Computed values

Fe<sub>4</sub>CoSe<sub>8</sub> (C2/m)
functional: GGA-PBEsol
cell volume per atom: 15.9 Å^3/atom

HfZrTiN<sub>2</sub> (Cm)
functional: GGA-PBEsol
cell volume per atom: 13.0 Å^3/atom

C<sub>8</sub>H<sub>9</sub>NSe (P-1), biaxial ε<sub>∥</sub> = +0.75%, (001) plane
functional: r²SCAN+D3(BJ)
calculated E<sub>gap</sub>: 2.22 eV

C<sub>6</sub>Al<sub>2</sub>Cl<sub>10</sub>N<sub>2</sub>S<sub>4</sub> (P-1)
functional: LDA
calculated min. direct gap: 0.787 eV

La<sub>2</sub>Pd<sub>2</sub>Ag (Cmmm)
functional: GGA-PBEsol
DOS near E<sub>F</sub> (about ±0.2 eV): 0.691 states/eV per atom

N<sub>3</sub>Cl (Cmc2<sub>1</sub>), P = 4 GPa
functional: rev-vdW-DF2
remark: doubtful
hole conductivity effective mass (directional harmonic mean): 4.984 m_0

Pd3Cu7 (C2/m), +2.4% uniaxial strain along [001]
functional: HISS
calculated E<sub>gap</sub>: 0.00 eV

Cs<sub>3</sub>SO<sub>4</sub>H (P-43m), uniaxial [111] strain of +2%, laterally clamped
functional: TASK
calculated E<sub>gap</sub>: 5.30 eV

Na<sub>2</sub>FeC<sub>5</sub>N<sub>6</sub>H<sub>4</sub>O<sub>3</sub> (Pnnm), under biaxial strain of -3% in the (001) plane, other dimensions fixed
functional: LDA
remark: doubtful
hole conductivity effective mass (directional harmonic mean): 4.704 m_0

Sn<sub>4</sub>ZnSe<sub>5</sub> (I4)
functional: r²SCAN
crystallographic density D<sub>x</sub>: 5.823 g/cc
nearest-neighbor distance averaged over all atoms: 2.694 Å
a: 9.334 Å
unit-cell edge length c: 6.122 Å
average distance from the Zn site to its 5 nearest neighbors: 2.641 Å

CBr<sub>3</sub>F<sub>3</sub>Ge (C2/m), P = 4 GPa
functional: r²SCAN+rVV10
electron band mass: 1.32 m_0

SnMnS<sub>3</sub> (P2<sub>1</sub>/m)
functional: GGA-PBEsol
crystallographic density D<sub>x</sub>: 4.384 g/cc
nearest-neighbor distance averaged over all atoms: 2.368 Å
a: 6.677 Å
unit cell dimension b: 3.478 Å
unit-cell edge length c: 9.117 Å
interaxial angle β in the conventional cell: 105.1 degrees

Sn3S2Te4 (P3m1)
functional: LAK
DOS near E<sub>F</sub> (about ±0.2 eV): 0.168 states/eV per atom

Ne (Im-3m)
functional: r²SCAN+D3(BJ)
calculated E<sub>gap</sub>: 13.21 eV
experiment: Ne (solid, Fm-3m): band gap 21.4 eV (between occupied and unoccupied single-particle bands)

MgHg<sub>2</sub>Zn<sub>3</sub>Te<sub>6</sub> (P3m1), under biaxial strain of -3.6% in the (10-10) plane, other dimensions fixed
functional: r²SCAN
electron band mass: 0.09 m_0

TiC (P6<sub>3</sub>/mmc)
functional: BLYP
E<sub>form</sub>: -0.62 eV atom⁻¹
experiment: TiC (Fm-3m): formation enthalpy -184.1 kJ/mol (298.15 K, oxygen bomb calorimetry)

SnSiO<sub>4</sub> (R3m)
functional: GGA-PBEsol
E<sub>form</sub>: -2.05 eV atom⁻¹

SrPd<sub>2</sub>AsP<sub>3</sub> (Imm2)
functional: mBEEF
DOS near E<sub>F</sub> (about ±0.2 eV): 0.189 states/eV per atom

ScIrTiSi<sub>2</sub> (C2/m)
functional: PET-OMat-S (machine-learned potential)
bulk modulus B<sub>0</sub>: 146 GPa

Rb<sub>2</sub>Li<sub>2</sub>SeTe (P4mm)
functional: SevenNet-0 (machine-learned potential)
cell volume per atom: 29.9 Å^3/atom

In<sub>4</sub>NP<sub>2</sub>As (Pmm2)
functional: r²SCAN+D4
remark: doubtful: it includes the strain energy of another functional's geometry
E<sub>form</sub>: -0.23 eV atom⁻¹

kyanite (Al2SiO5) (P-1), -0.8% uniaxial strain along [100]
functional: r²SCAN+D4
electron band mass: 0.42 m_0

Zr<sub>2</sub>HgSn (P4/mmm)
functional: PET-OMat-S (machine-learned potential)
bulk modulus B<sub>0</sub>: 100 GPa

Mo<sub>3</sub>Cd (Pm-3n)
functional: LDA
cell volume per atom: 15.5 Å^3/atom

KBe<sub>2</sub>BO<sub>3</sub>F<sub>2</sub> (R32), C2 starting geometry
functional: r²SCAN
E − E(R-3c): 0.00 meV/atom

Ti<sub>5</sub>Mo<sub>4</sub> (P-3m1)
functional: HSE
DOS near E<sub>F</sub> (about ±0.2 eV): 0.779 states/eV per atom

PtAgO<sub>2</sub> (P2/m)
functional: r²SCANh
calculated min. direct gap: 1.711 eV

Sn<sub>2</sub>PbCdSe<sub>4</sub> (Cmmm)
functional: vdW-DF-cx
cell volume per atom: 26.6 Å^3/atom

La4Ni8AgPtSb6 (I-42m)
functional: r²SCAN
cell volume per atom: 19.6 Å^3/atom

W<sub>2</sub>TiS<sub>2</sub>Se<sub>4</sub> (P3m1)
functional: GFN1-xTB (tight binding)
remark: doubtful: it relaxed to a cell whose proportions differ from the given one's by over 8%
cell volume per atom: 18.4 Å^3/atom

Pd<sub>9</sub>InSn<sub>2</sub> (P4/mmm)
functional: PET-OMat-S (machine-learned potential)
remark: without LO-TO splitting
highest Γ-point phonon frequency: 188 cm-1

CaSmPd<sub>2</sub>As<sub>2</sub> (P-3m1)
functional: PET-OMat-S (machine-learned potential)
shear modulus (VRH average): 26.86 GPa
Young's modulus (Voigt–Reuss–Hill average): 72.21 GPa
elastic modulus C<sub>11</sub>: 150.5 GPa
elastic modulus C<sub>12</sub>: 103.9 GPa
elastic modulus C<sub>13</sub>: 44.00 GPa
elastic modulus C<sub>33</sub>: 80.89 GPa